* trimethylindium (TMIn) adsorbed on a bare Pt(111) slab, coverage 0.94 per nm², reacted: split into InCH3 (on Pt) and 2 × CH3 (on Pt), 2 In-C bonds opened: r2SCAN+rVV10 shortest bond from adsorbate In to surface Pt 2.62 angstrom, shortest bond from adsorbate C to surface Pt 2.05 angstrom